amorphous HfO2 with 6.7 OH per nm², recoil ejection of O from the surface, kick along the outward normal to the O atom, which has 3 O-Hf bonds to the surface and lies 3.17 Å below the highest atom, 1.19 nm² cell at 0 K, one trajectory after a recoil of 12.65 eV | r²SCAN molecular dynamics (remark: a learned potential made the glass) | O rise (t = 4.44 fs): 0.54 Å | O rise (t = 9.31 fs): 1.07 Å | O rise (t = 14.03 fs): 1.51 Å | O rise (t = 20.72 fs): 2.04 Å | O rise (t = 28.37 fs): 2.57 Å | O rise (t = 35.28 fs): 3.01 Å